Simulation summary

- MoReS<sub>8</sub>W<sub>2</sub> in Pmm2, +1.5% (010) biaxial strain: PBE+D3(BJ) longest distance from S to its first shell of neighbours 2.443 Å
- Ga<sub>4</sub>In<sub>4</sub>SSe<sub>6</sub>Te in Amm2: DFT-PBE longest distance from S to its first shell of neighbours 2.333 Å